Calculated properties

cubic ordered Ba0.75Ca0.25O in Pm-3m, #221; PBEsol+D3(BJ) (remark: doubtful: it includes the strain energy of another functional's geometry); alloy formation enthalpy from the Fm-3m parent compounds BaO and CaO 133.8 meV per atom